crystal, space group, system, method, remark, proportion of the total ballistic conductance G_bal in the chlorine adlayer [%], "ballistic conductance projected onto layer 1 from the top (Si), normalised to the total [%]", "ballistic conductance projected onto layer 2 from the top (Mo), normalised to the total [%]", "ballistic conductance projected onto layer 3 from the top (Si), normalised to the total [%]", "ballistic conductance projected onto layer 4 from the top (Si), normalised to the total [%]", "ballistic conductance projected onto layer 5 from the top (Mo), normalised to the total [%]"
moly disilicide (MoSi2), "I4/mmm, No. 139", "substrate-free layer, 1.19 nm thick, parallel to the (101) plane, 12 atomic planes, both surfaces ending in Si 0.99 Å above the adjacent Mo plane as cut, ordered Cl overlayer adsorbed on the upper surface at 7.4 atoms nm⁻², current in the [010] direction at 300 K, from atomic-sphere projections", DFT (r2SCAN), the adsorbed atoms are so close that they probably repel and overlap, 0.2, 0.3, 6.6, 0.4, 0.4, 8.6